First-principles data

compound, symmetry, method, remark, formation enthalpy [eV/atom]
Br2Cl2Cs2Pt, Pmm2, hybrid DFT (HSE06), -, -1.47
AgMo6Pt, Pm-3, vdW-DF-C09, doubtful: it includes the strain energy of another functional's geometry, 0.13
FeMnS2, P-4m2, RPA@PBEsol, doubtful: it includes the strain energy of another functional's geometry, -0.64
LaMoN3, Pmc2_1, hybrid DFT (HSE06), -, -0.90
ordered LuTe0.5S0.5, R-3m, DFT-PBEsol, -, -1.57
AuClRb2, Fm-3m, PET-OMat-S (machine-learned potential), -, -1.12
Cu2CaSnSe3S, Cm, hybrid DFT (HSE06), -, -0.80
CuGaLaSc, F-43m, PET-MAD-S 1.6 (machine-learned potential), -, -0.35
ordered Ge0.375Si0.625, R3m, MACE-MPA-0 (machine-learned potential), -, 0.00
GaPSe2Te2, P1, r²SCAN+D3(BJ)-ATM, doubtful: it includes the strain energy of another functional's geometry, -0.19
CaF6Sn, P312, r²SCAN+D3(BJ), -, -3.33
baddeleyite-type lutetium oxyfluoride, -, DFT (r2SCAN), -, -4.16